Computed values

| Compound | Space group | Case | Theory | Calculated energy band gap [eV] | experiment |
|---|---|---|---|---|---|
| triclinic Ge2AlGa3O8 | P1 | - | DFT-HSE06 | 4.70 | - |
| monoclinic zirconium(IV) oxide | C2/m | keeping the TiO2 lattice | r2SCAN+D3(BJ) | 4.53 | ZrO2 (phase not stated): band gap 5.8 eV (gate oxide) |
| monoclinic ordered SnSe0.6Te0.4 | C2/m | - | DFT-PBEsol | 0.00 | - |
| tetragonal IrCeSi3 | I4mm | - | HSE12s | 0.00 | band gap 0 eV (a metal, no gap) |
| hexagonal ordered Cd0.5Hg0.5O | P6_3/mmc | - | DD-RSH-CAM+SOC | 2.92 | - |
| cubic copper(I) tetracyanoborate | P-43m | - | evGW@r2SCAN | 6.31 | - |
| GaAlNP | P3m1 | - | rSCAN | 0.00 | - |
| stannite AZTS | - | +1% biaxial strain in (110), no Poisson relaxation | GLLB-SC | 1.26 | - |